DFT results

Crystal, Space group, System, Theory, Remark, Result
tetragonal Al₃As₂Sb, "I4̄m2, no. 119", "+2.25% biaxial strain in the (110) plane, other dimensions held", PBEsol+D3(BJ), -, calculated minimum direct band gap 0.871 eV
orthorhombic KZnAuSe₂, "Cmme, no. 67", -, MS1, -, formation enthalpy -0.71 eV atom⁻¹
tetragonal Zr₅Li, "P4/mmm, no. 123", -, r2SCAN, -, intrinsic resistivity at 300 K 72.2 uOhm cm
tetragonal MgCuP, "P4/nmm, no. 129", -, PBEsol, doubtful: the gap is so narrow that the bands may be crossed or inverted, calculated minimum direct band gap 0.394 eV
monoclinic Zn₅NiO₆, "C2/m, no. 12", -, HISS, -, calculated electronic band gap 3.89 eV
Y2GaCu3O6, C2/m, -, r2SCAN, -, volume 13.8 A^3/atom
AgBS2, C2/c, -3% biaxial strain in the (001) plane, PBEsol+D3(BJ), -, calculated minimum direct band gap 1.769 eV
Ti2Co3Al, R-3m, on the lattice of Sc2Co3Al, PBEsol, -, density of electronic states g(E) within roughly 0.2 eV on either side of the Fermi level 0.995 states/eV per atom